Simulation summary

At the rev-vdW-DF2 level, monoclinic TiMoSe₃Te [P2₁/m] (uniaxially strained by +0.5% along [100]) shows a lattice constant a of 6.241 Å, a lattice constant b of 3.439 Å, a lattice constant c of 12.46 Å, a density of 6.311 g/cm³, a mean distance to the nearest neighbour of 2.583 Å and a shortest distance from Se to its first shell of neighbours of 2.516 Å.

According to DFT (PBE), monoclinic Ga₄P₂AsSb [Cm] has a lattice constant a of 13.49 Å, a lattice constant b of 4.062 Å, a lattice constant c of 7.041 Å, a density of 4.699 g/cm³, a mean distance to the nearest neighbour of 2.436 Å and a β of the conventional cell of 100.0 °.